DFT results

compound; space group; functional; hole deformation potential [eV]
Be2CuBS4; Pmn2_1; strained cells' levels (r2SCAN, without spin-orbit coupling); 2.1